First-principles data

According to PET-OMAD-S (machine-learned potential), AuSi4Sb2 (No. 12) ((001) biaxial strain, ε = +1%) has a cell volume per atom of 21.2 A^3/atom.
According to MS-B86bl, L12 Pt3Ge (Pm-3m) has a mean density of states in a window of roughly ±0.2 eV centred on EF of 0.376 states/eV per atom and an average Fermi velocity of 3.421 10⁵ m/s.